Calculated properties

Sr2CaSn5 in Cmcm
functional: r²SCAN
remark: metallic, and in good metals electrons carry most of the heat
bulk/shear modulus ratio: 1.81
longitudinal wave speed c<sub>L</sub>: 3.42 km s⁻¹
transverse sound velocity: 1.93 km s⁻¹
mean sound speed: 2.14 km s⁻¹
θ<sub>D</sub>: 204 K
κ<sub>L</sub>,min: 0.41 W/m·K